DFT results

At the RPBE on r2SCAN+rVV10 geometries level, a shorted capacitor of wurtzite Al0.67Sc0.33N (0001) between Ti-ended TiN(111) electrodes (8 cation planes thick, ordered alloy with zigzag chains of the rarer cation, rock-salt TiN strained to fit the film, abrupt single-domain model, polarized from bottom to top, with one added N atom in the layer of cation plane 4 from the bottom, one per 55 Å², neutral cell) (remark: not checked against measurements; the electrode is strained by up to 5.6%) shows a formation energy of the inserted nitrogen atom relative to N2 at 0 K, uncorrected of 3.00 eV.